Calculated properties

When ClNaO₂(001) surface (C2/c) (11.4 Å film) is calculated with DFT (PBEsol), the γ_surf is 0.18 J/m2. When Hf5Si4 (P-31m) is calculated with r2SCAN meta-GGA, the density of states within about 0.4 eV of the Fermi energy is 0.417 states/eV per atom.